Calculated properties

compound & space group & case & method & ionization energy [eV] & lab value \\
\hline
orthorhombic Ag2SiTe2Se & Imm2, orthorhombic & (100) slab & r²SCAN+rVV10 & 5.09 & - \\
KBa4Sb3O & I4/mcm & (100) surface & r²SCAN+rVV10 & 2.57 & - \\
corundum-type Mg4Ta2O9 & P-3c1 & (0001) surface & r²SCAN & 5.66 & - \\
Zn2Mo3O8 & P63mc & (10-10) surface & r²SCAN+U & 4.69 & Zn2Mo3O8 (P63mc): ionisation energy = 6.3 eV (polycrystalline film, unintentionally n-type) \\
orthorhombic rubidium beryllium phosphate & Pna21, orthorhombic & (100) slab & r²SCAN & 5.67 & - \\
Ca4PdO6 & R-3c & (11-20) surface & r²SCAN & 4.29 & - \\
SrCdO2 & R-3m & (10-14) surface & r²SCAN+rVV10 & 4.25 & - \\
monoclinic MgInF5 & C2/c, monoclinic & (10-2) slab & r²SCAN & 8.76 & - \\
orthorhombic RbCu2TaTe4 & Ama2, orthorhombic & (010) slab & r²SCAN & 4.14 & - \\
hexagonal BaGeTeO6 & P-6c2, hexagonal & (0001) slab & r²SCAN+rVV10 & 4.19 & - \\
tetragonal AgHg2InS4 & I-42m, tetragonal & (001) slab & r²SCAN+rVV10 & 5.73 & - \\
trigonal Au2InGaO4 & P-3m1, trigonal & (10-10) slab & r²SCAN & 5.17 & - \\